Formula & Space group & Case & Theory & Remark & Result \\
\hline
face-centered cubic Pd & - & - & EAM (force field) & - & energy relative to the bcc structure -25.81 meV/atom \\
CsCuBr3 & I4/mmm & +1.6% uniaxial strain along [001] & PBEsol & - & energy relative to the unstrained cell 0.490 meV/atom; uniaxial stress, positive in tension 0.383 GPa \\
VS2 & No. 136 & +3.38% shear, axes [001] and [110] & r²SCAN & - & mean distance to the nearest neighbour 2.284 Å; shortest distance from S to its first shell of neighbours 2.276 Å; longest distance from S to its first shell of neighbours 2.394 Å \\
Sn3STe2 & No. 12 & in the unit cell of Ge3STe2 & r²SCAN & - & shear modulus (Hill average) 29.16 GPa; Young's modulus (Hill average) 77.04 GPa; Poisson's ratio (Hill average) 0.321; longitudinal speed of sound in a polycrystal 4.019 km/s; transverse speed of sound in a polycrystal 2.063 km/s; elastic Debye temperature 232.2 K \\
Ba3CaS4 & No. 123 & - & PBEsol & without LO-TO splitting & highest zone-center phonon 281 cm⁻¹ \\
ScSiTe3 & No. 162 & - & HSE06+D3 & - & computed band gap 1.24 eV \\
Co4Cu5 & No. 139 & - & PBEsol & - & magnetic moment 0.70 μB per atom \\
MgHfCo2 & No. 225 & - & MS1 & - & formation energy -0.27 eV per atom \\